Calculations on the reaction O-H* + HfCl4 → O-HfCl3* + HCl at a full inhibitor layer of bis(dimethylamino)dimethylsilane (bound by SiMe2(NMe2)2 + 2 H* → SiC4H13N* + C2H7N; 2.0 per nm²), less one molecule per cell, on amorphous WO3, OH coverage 4.1 nm⁻² (native WOx model) (in-plane cell area 1.46 nm², pressure of the gas 10 Pa) with transition-state theory on HSE06-D3(BJ)//r2SCAN+rVV10 (remark: not checked against measurements; an unconfirmed saddle; one patch of a glass that a learned potential made; with estimated vibrations) yield a log10(net TOF / s⁻¹) at 150 °C, without competing reactions of 4.2, a log10(net TOF / s⁻¹) at 250 °C, without competing reactions of 4.1 and a log10(net TOF / s⁻¹) at 350 °C, without competing reactions of 4.1.

With rev-vdW-DF2, we obtain for the fragmentation of Ru(CH3C(CH2)C(CH2)CH2)(CO)3 into Ru(CO)3 and CH3C(CH2)C(CH2)CH2 (all adsorbed) on the aluminum-terminated (100) facet of RuAl a Ru-C bond length in the transition state (breaking bond) of 2.52 angstrom, a TS imaginary mode frequency with a frozen slab (absolute value) of 47 cm^-1, a net charge on the adsorbate at the saddle point (Bader partitioning) of -2.80 e and a zero-point vibrational energy correction to the forward reaction barrier of -0.01 eV.

With rev-vdW-DF2, we obtain for Ru(0001) with adsorbed RuOF2 (remark: some starts fell apart, so it may be short-lived) a shortest ruthenium-ruthenium bond from adsorbate to surface of 2.33 angstrom, a d_min(F–Ru), adsorbate F to surface Ru of 2.13 angstrom, a d_min(O–Ru), adsorbate O to surface Ru of 2.04 angstrom, a d_max(Ru-F) within the adsorbate of 2.06 angstrom and a Ru-O bond length of the adsorbed species of 1.97 angstrom.

With r²SCAN, we obtain for an O atom (bonded to 3 In and 1 Zn; 3.40 Å from the defect) at interstitial H (charge -1; as a hydroxyl; nearest metals Zn at 2.4 Å, In at 2.6 Å, In at 2.6 Å, In at 3.0 Å and In at 3.0 Å) in amorphous 4:2:3 indium-gallium-zinc oxide (remark: such values missed their lab check; a learned potential made the glass; it may ionize in a larger cell; metals trap two of the electrons, and in HSE06 such forms are almost never as stable as charge +1; includes a lasting rearrangement of the glass; the sign means little, as η is near 1) a nuclear quadrupole coupling constant C_Q of ¹⁷O of 3.10 MHz and a η_Q of 0.98.